According to HSE06 ΔSCF on r2SCAN+rVV10 geometries, a surface Hf atom (bonded to 4 F and 4 O; 2.3 Å below the adsorbate-free surface's top heavy atom) beside intact adsorbed H2O2 on fluorinated monoclinic HfO2(-111), with 18.3 F per nm² (coverage 0.76 per nm²) (remark: its lab check passed, but had no case like this; the surface is metastable, as it has a lower form; a bond of the surface opens; less sure for a transition metal in a compound) has a core-level Hf 4f7/2 binding-energy shift (relative to the substrate's own line) of 1.13 eV.